Computed values

CaPd2Sb [Pnma], La replacing Ca (LaCa), on 1 of 8 sublattice sites / OFR2 / density of states within about 0.4 eV of the Fermi energy 0.331 states/eV per atom
Ga7AlP4As4 [P3m1] / hybrid DFT (HSE06) (remark: doubtful: it includes the strain energy of another functional's geometry) / formation energy from the elements -0.50 eV per atom
HfZrC [P3m1], (11-20) surface, 6.5-Å-thick slab / HISS (remark: doubtful: it includes the strain energy of another functional's geometry) / surface energy per unit area 2.59 J/m²
GaAl2N3 [C2/m], O replacing N (ON) (site 1 of 4), on 1 of 18 sublattice sites / DFT (PBEsol) / substitution energy E_sub -0.71 eV
CoGe2 [I4/mcm], (101) surface, 5.6-Å-thick slab / hybrid DFT (HSE06) / density of states within about 0.2 eV of the Fermi energy 0.284 states/eV per atom
Ca2RuNiGe2 [P-4m2], neutral Ge antisite on the Ca site (GeCa), 24-atom cell, μi = μi(pure element) / DFT (PBEsol) / formation enthalpy 1.34 eV
Ni5S8 [C2/m] / DFT (r2SCAN) / ρ 4.712 g/cm^3 / mean NN distance 2.194 Å / lattice parameter a 9.419 Å / cell parameter along the b axis 6.565 Å / c-axis lattice parameter 6.400 Å / conventional unit cell angle β 101.6 degrees
CrVO4-type InPO4 [Cmcm], Hg replacing In (HgIn), on 1 of 8 sublattice sites / hybrid DFT (HSE06) / calculated largest energy gap near the Fermi level 3.366 eV / calculated HOMO-LUMO energy gap ΔEHL 0.749 eV / net μ_spin per cell 1 μ_B / largest on-site spin moment 0.247 μ_B [experiment: undoped InPO4 (orthorhombic, Cmcm): band gap 4.5 eV]
Y8RuCu2 [C2/m] / hybrid DFT (HSE06) (remark: doubtful: it includes the strain energy of another functional's geometry) / formation energy from the elements -0.22 eV per atom
Ba2YSnO6 [Fm-3m] / HISS / compression modulus 141 GPa
PoSbBr [P3m1], nanosheet, 1L / DFT-LDA (remark: doubtful) / VBM depth below vacuum 6.61 eV
Hf2Zr5C7 [R-3m], neutral Hf-site vacancy (VHf), supercell size: 42 atoms / DFT (r2SCAN) / density of states within about 0.4 eV of the Fermi energy 0.257 states/eV per atom
ordered TaWS3.5Te0.5 [P3m1], P replacing S (PS) (site 5 of 7), on 1 of 21 sublattice sites / HSE06+D3(BJ) / density of states within about 0.4 eV of the Fermi energy 0.275 states/eV per atom
Sr2Ni4Ga3Sn [C222], Pb substituting for Ga (4-fold site), 1 in 9 / TASK / density of states within about 0.4 eV of the Fermi energy 0.508 states/eV per atom
Zr6VSb2 [P31m], neutral Zr-site vacancy (v_Zr) (11-fold site), supercell size: 27 atoms / DFT (r2SCAN) (remark: doubtful: the average over energy may be far from the value at the Fermi level itself, and can even change the other way) / density of states within about 0.4 eV of the Fermi energy 0.870 states/eV per atom
Be3CdZn2Te6 [P3m1], Br replacing Te (BrTe) (site 2 of 6), on 1 of 24 sublattice sites / HSEsol (remark: doubtful) / calculated largest energy gap near the Fermi level 1.082 eV / net μ_spin per cell 0.500 μ_B / largest on-site spin moment 0.023 μ_B
CsGaH4 [Pnma], (100) surface, 9.9-Å-thick slab / vdW-DF-cx / VBM depth below vacuum 5.93 eV
ordered Cs0.4Li0.6I [C2/m] / DFT (PBEsol) / volume per atom 37.3 Å^3/atom
La4AgPdNi6As8 [I-42m] / MACE-MPA-0 (machine-learned potential) / transverse acoustic velocity vT in polycrystalline form 2.260 km/s / Debye temperature ΘD from the average sound velocity 287.0 K
CaAu2In [P63/mmc] / hybrid DFT (HSE06) (remark: doubtful: it includes the strain energy of another functional's geometry) / formation energy from the elements -0.62 eV per atom
MgScCo4B4 [P4/mmm], neutral Co antisite on the B site (CoB) (site 1 of 2), supercell size: 40 atoms / DFT (r2SCAN) / average outward relaxation of the first-neighbor shell around the defect 0.081 Å / maximum host-atom displacement Δr_max 0.314 Å
ordered Hf2.5Zr0.5C2N [P3m1], neutral C-site vacancy (VC) (site 3 of 4), supercell size: 48 atoms / SCAN+rVV10 / density of states within about 0.4 eV of the Fermi energy 0.200 states/eV per atom
Hf5ZrS2Se10 [P1] / rev-vdW-DF2 / formation energy from the elements -1.41 eV per atom
Ge3C [Imm2], (010) surface, 11.8-Å-thick slab / DFT (r2SCAN) (remark: doubtful) / density of states within about 0.2 eV of the Fermi energy 0.340 states/eV per atom